Computed values

Compound & System & Method & Remark & Thermodynamically stable charge state with the Fermi level at the Si valence band maximum [e] & Stable defect charge at the n-type limit of the Si gap (E$_F$ = E$_{CBM}$) [e] \\
\hline
near-interfacial nitrogen vacancy in the Si$_3$N$_4$/Si(111) system & within a-Si$_3$N$_4$, 5.4 Å beyond interface 1, first shell of 3 Si & HSE06 & one site in one model; shallow levels aren't counted; the defect moves or rebonds away from this site & 1 & -1 \\